Computed values

DFT-r2SCAN predicts that an O atom (bonded to 3 In and 1 Ga; 3.43 Å from the defect) at interstitial H (charge -1; as a hydroxyl; nearest metals Ga at 2.2 Å, Ga at 2.5 Å, Ga at 2.7 Å, Zn at 2.8 Å and In at 3.0 Å) in amorphous-phase InGaZnO4 (remark: such values missed their lab check; a learned potential made the glass; metals trap two of the electrons, and in HSE06 such forms are almost never as stable as charge +1; includes a lasting rearrangement of the glass) has a C_Q(¹⁷O) of -2.55 MHz and a quadrupolar asymmetry parameter ηQ of 0.51.
DFT-r2SCAN predicts that an O atom (bonded to 2 Ga and 2 Zn at 1.87 to 2.32 Å) in amorphous InGaZnO_x (In/Ga/Zn molar ratio 1/1/4) (quenched structure 4, no defects) (remark: such values missed their lab check; a learned potential made the glass; the sign means little, as η is near 1) has a C_Q(¹⁷O) of -3.55 MHz and a quadrupolar asymmetry parameter ηQ of 0.96.